Computed values

| crystal | space group | system | theory | result |
|---|---|---|---|---|
| FeCoGaSi | F-43m, cubic | - | r2SCAN+rVV10 | DOS near EF (about ±0.4 eV) 0.563 states/eV per atom |
| Au₂SnBi | Pmmn, orthorhombic | (100) surface, film thickness 8.8 Å | HISS+SOC | vacuum work function 4.46 eV |
| GdSn₂ | Cmcm, orthorhombic | - | v2-sregTM | DOS near EF (about ±0.2 eV) 0.483 states/eV per atom; spin polarization P close to the Fermi level -11.91 %; maximum spin magnetic moment on a single atom 6.856 μB |
| Mg₂ZnN₂ | C2/m, monoclinic | (100) surface, film thickness 4.6 Å | HSE06 | theoretical energy band gap 0.44 eV |
| RuCo₂Ni₂Al₅ | Cm, monoclinic | Rh substitutional on Co (14-fold site), substituted fraction x = 1/6 | PBEsol | DOS near EF (about ±0.4 eV) 0.462 states/eV per atom; spin polarization P close to the Fermi level 1.32 %; total magnetic moment per cell 3.862 μB; maximum spin magnetic moment on a single atom 0.671 μB |
| AsTe₂ | P-3m1, trigonal | (10-11) surface, film thickness 15.0 Å | HISS | vacuum work function 4.81 eV |
| CaLa₃Pt₂ | Pmc2₁, orthorhombic | (110) surface, film thickness 13.0 Å | SG4 | DOS near EF (about ±0.2 eV) 0.993 states/eV per atom |
| Pt₅S₅Se₄Te | P3m1, trigonal | neutral O interstitial, 45-site supercell | TM | DOS near EF (about ±0.4 eV) 0.233 states/eV per atom |
| TiTa₂ | I4/mmm, tetragonal | (110) surface, film thickness 9.3 Å | r2SCAN+SOC | E_surf 2.30 J/m2 |
| SrSiO3 | Pm-3m | Re substituting for Si, 1 in 8 | PBEsol | total magnetic moment per cell 3 μB; maximum spin magnetic moment on a single atom 1.489 μB |
| lime (CaO) | - | Ag substitutional on Ca, substituted fraction x = 1/27 | vdW-DF-cx | total magnetic moment per cell 0.999 μB; maximum spin magnetic moment on a single atom 0.309 μB |
| HfCu₂ | P6/mmm, hexagonal | - | r2SCAN | DOS near EF (about ±0.4 eV) 0.506 states/eV per atom |